{"compound": "ScPt3Ge", "space_group": "P4mm", "system": "on the lattice of YPt3Ge", "method": "r²SCAN", "density of states within about 0.2 eV of the Fermi level [states/eV per atom]": 0.370, "Young's modulus (Hill average) [GPa]": 97.04, "elastic constant C11 [GPa]": 183.8, "elastic constant C12 [GPa]": 83.92, "elastic constant C13 [GPa]": 87.57, "elastic constant C33 [GPa]": 219.1}
{"compound": "Sr2Pd4ZnPb3", "space_group": "P-4m2", "method": "r²SCAN", "density of states within about 0.2 eV of the Fermi level [states/eV per atom]": 0.481}
{"compound": "PtLi8", "space_group": "I4/mmm", "method": "HSEsol", "density of states within about 0.2 eV of the Fermi level [states/eV per atom]": 0.320}
{"compound": "TiAgAl₃", "space_group": "P3m1", "system": "external pressure of 20 GPa", "method": "OFR2", "density of states within about 0.2 eV of the Fermi level [states/eV per atom]": 0.544}